a-SiCN:H (39 at.% H, Si₃₆N₂₂C₂₈H₅₄), reaction Si-N + H2O → Si-OH + H-N of one molecule with one Si-N bond, at one 1.77 Å bond picked as typical, with the attacked Si bonded to 1 N and 3 C, and the leaving N to 3 Si at angles of 113° and 119° to the bond, before the molecule comes by r²SCAN+rVV10 (remark: the glass is a bond-switching model) → Bader charge on the attacked Si atom 2.87 e, partial charge (Bader) on the leaving N -2.33 e
organosilica glass (SiCOH) with Si:CH3 = 3:2 (model composition Si₂₇C₁₈O₄₅H₅₄), reaction Si-CH3 + HF → Si-F + CH4 of one molecule with one Si-CH3 bond, one representative 1.83 Å Si–C bond, first shell of attacked Si: 3 O + 1 C, of leaving C: 3 H + 1 Si at 108°, 111° and 113° from the bond, values at the reaction saddle point by r²SCAN+rVV10 (remark: the glass is a bond-switching model) → Bader charge on the attacked Si atom 3.21 e, partial charge (Bader) on the leaving C -0.75 e, net atomic charge of the molecule's F from Bader analysis -0.80 e, AIM charge on the hydrogen atom being transferred 0.48 e